formula	space group	system	functional	remark	result
quartz (SiO2)	P3221	defect pair of a Ge dopant on a Si site and Na in an interstitial position (Ge_Si–Na_i), charge 0, spin 1/2, about C1 symmetry, nucleus: Si with 4 O at 1.60 to 1.63 Å, 3.06 Å from the atom with the most spin	DD-PBE0 on HSE06 geometries	this charge is never the stable one	spin density integrated over the atom's Voronoi cell 0.000 electrons
m-HfO2(001), aminated, with bridging NH2 and bridging OH densities of 3.8 and 3.8 per nm² respectively	-	band of the bend of NH bonded to two Hf and Si (mixed with the Si-N stretch of NH bonded to two Hf and Si; rock of CH3 bonded to Si; the lower in wavenumber of 2 such; 2 modes per cell) at the reacting site after the step N-H* + SiMe3(NMe2) → N-SiMe3* + HNMe2, in-plane cell area of 1.1 nm²	rev-vdW-DF2	such values missed their lab check in r2SCAN+rVV10; the product may have lower forms	intensity-weighted centroid of the harmonic frequencies 788 cm⁻¹